With HSE, we obtain for In vacancy with 3 added H atoms near the amorphous Al₂O₃/amorphous In₃GaZn₂O₈ interface (within non-crystalline In₃GaZn₂O₈, 2.3 Å from interface no. 1) (remark: one site in one model; not checked against measurements) an energy released on binding 3 free H atoms at constant charge 0 of 13.38 eV.

With harmonic transition-state theory on RPBE//rev-vdW-DF2, we obtain for (CH₃)₃CNH₂* dissociation to (CH₃)₃CNH* + H* at the (110) surface of molybdenum a log10 of the forward rate constant in s⁻¹ at 200 °C of 4.7, a log10 of the forward rate constant in s⁻¹ at 300 °C of 6.1, a log10 of the forward rate constant in s⁻¹ at 400 °C of 7.1, a log10 of the reverse rate constant in s⁻¹ at 300 °C, per site at unit coverages of 0.5 and a log10 γ at 300 °C, γ = reaction probability per gas-surface collision of -8.1.

Calculations on the reaction HfCpCl3 → C5H4Cl3Hf* + H* (by C-H scission; HfCpCl3 = trichloro(cyclopentadienyl)hafnium) at a full inhibitor layer of bis(dimethylamino)dimethylsilane (bound by SiMe2(NMe2)2 → SiC4H12N* + C2H6N*; 1.3 per nm²) on bare W(110) slab (lateral cell area: 1.48 nm²) with r2SCAN+rVV10 (remark: the inhibitors move aside, over an unknown barrier) yield a Bader charge on the reacting C atom in the transition state of -0.32 e and a Bader charge on the reacting H atom in the transition state of -0.08 e.

With HSE06 at r2SCAN's lattice, we obtain for Cᵢ in β-silicon nitride (charge +2, Cs symmetry, local vibrational mode: the highest of 2, an asymmetric N-C-N stretch) (remark: the structure may be metastable in r2SCAN) a harmonic frequency ω of 1320 1/cm.

Calculations on an O atom (bonded to 1 In, 1 Ga and 1 Zn; 3.13 Å from the defect) at an O vacancy holding two H (charge +2; as one H on metal and a hydroxyl; the missing O was bonded to 2 In, 1 Ga and 1 Zn; nearest metals Ga at 1.7 Å, Zn at 2.0 Å, In at 2.6 Å, In at 2.9 Å and Ga at 3.1 Å) in amorphous InGaZnO₄ with a low mass density of 5.53 g cm⁻³ with LAK on r2SCAN geometries (remark: such values missed their lab check; a learned potential made the glass) yield a NQCC C_Q for ¹⁷O of 5.33 MHz.

Calculations on an Al atom (in C2H6Al; bonded to 2 C, and to O and F of the surface) of reacted AlMe3 (split into C2H6Al (on F and O) and CH3 (on Si)) on amorphous SiO₂ bearing 4.1 fluorine atoms per square nanometer (coverage = 0.69/nm2) with r2SCAN on r2SCAN+rVV10 geometries (remark: one small patch, and a learned potential made the glass; the surface is metastable, as it has a lower form; other products may be lower) yield a Q_Bader of Al (ground state) of 2.35 e, a Bader charge on core-ionised Al, counting the hole's positive charge of 2.55 e and an increase in the adsorbate's Bader electron population with the core hole (an overestimate of the charge transfer) of 0.19.

Calculations on the reaction C2H4(g) → C2H4* (addition to dangling bonds; one C atom bonds to each site) at two neighbouring rebonded atoms at a step's foot (bare Si and bare Si) on clean Si(001)-2×1 with rebonded SB steps (4.73 nm² cell) with RPBE//r2SCAN+rVV10 (remark: not checked against measurements; a structure isn't fully relaxed; its electronic state is in doubt; the steps were kept buckled, though a level form with spins is lower in some methods) yield a ΔE_rxn from the separated reactants to the product of -1.79 eV.

Calculations on the etch step *NbCl2 + *Cl → NbCl3(g) (the Nb is an adatom, and takes Cl from the terrace) on Nb(110) with 3.3×10¹⁴ Cl/cm² on its terrace (lateral cell area of 1.23 nm²) with RPBE//r2SCAN+rVV10 (remark: not checked against measurements) yield a ΔEr for forming the adsorbed products, before they desorb of 0.37 eV and an energy of reaction forming the adsorbed product, lowest-energy structure found of 0.26 eV.

With r2SCAN+rVV10, we obtain for pseudomorphic Fe on Re(0001) a minimum principal heteroepitaxial strain from its own bcc (110) lattice (positive for tension) of -3.6 %, an ε1 relative to its own bcc (110) (principal misfit strains ε1 ≥ ε2, tension positive) of 18.0 % and an epitaxial strain relative to fcc (111) at the same volume per atom (positive = tensile) of 8.2 %.

Calculations on monoclinic Hf₀.₇₅Zr₀.₂₅O₂ (P21/c) with uncompensated O vacancies on 4.69% of O sites (fully relaxed, single Hf₂₄Zr₈O₆₁ SQS) with r²SCAN (remark: not checked against measurements) yield an average low-frequency dielectric constant at constant strain of 18.5, a mean electronic dielectric constant of 5.28, a lowest principal static dielectric constant at constant strain of 15.2, an intermediate principal value of the clamped static dielectric tensor of 19.2 and a largest principal static dielectric constant at fixed strain of 21.1.

With ωB97M-V//ωB97X-D3(BJ), we obtain for the gas-phase dissociation BCl(NEt2)⁺ → B(NEt2)⁺ + Cl (remark: not checked against measurements) a reaction energy for dissociation at 0 K of 5.70 eV.

With HSE06 on r2SCAN+rVV10 geometries, we obtain for a Pca2_1 ZrO₂ (001) slab in vacuum (2 cation layers) (c as polar axis, positive polar surface functionalized with OH⁻ and negative one with H⁺, areal density 1 per 27 Å² each) (remark: this method missed its lab check; it may have no barrier to the lower form; sensitive to the arrangement of H; only metastable; the k-mesh can miss a band edge) an ionisation energy I from bulk Ev at the surface with positive bound charge of 7.65 eV and an ionisation energy from the bulk band edge (polarisation's negative face) of 7.38 eV.